Calculated properties

TiNbZn₂ (P4/mmm) / HSE06 hybrid DFT / Debye temperature derived from elastic moduli 412.7 K
Zn₅Se₂Te₃ (I4̄m2) / DFT (PBEsol) (remark: without LO-TO splitting) / highest Γ-point phonon frequency 218 1/cm
TiTaNbAl (F-43m) / DFT (PBEsol) / enthalpy of formation -0.1 eV atom⁻¹
WTiSiGe₃ (Amm2) / PET-OMat-S (machine-learned potential) / Voigt–Reuss–Hill shear modulus 91.98 GPa / E_Hill 225.6 GPa / Poisson's ratio (Hill) 0.227 / longitudinal sound velocity v_l (polycrystalline) 5.488 km s⁻¹ / speed of sound (shear waves, polycrystal) 3.263 km s⁻¹ / Debye temperature derived from elastic moduli 433.2 K
BaScAgS2Se (Cmcm) / DFT (PBEsol) / minimum optical phonon frequency ω_min at the Γ point (imaginary modes negative) 38.49 1/cm
Mn₂NiAl₃ (P4/mmm) / HSE06 hybrid DFT / N(E) within ~0.2 eV of E_F 0.278 states/eV per atom / spin polarisation of the electronic states near the Fermi level -33.52 % / maximum atom-resolved spin moment 4.054 μ_B
SrSnO₃ (Cmcm), +1.6% uniaxial deformation along [100], cell otherwise fixed / r2SCAN meta-GGA / static dielectric constant 12 [experiment: unstrained SrSnO3 (Pnma): static permittivity = 12 (ceramic)]
SrSiP₂ (I4̄2d) / r2SCAN meta-GGA / enthalpy of formation -0.8 eV atom⁻¹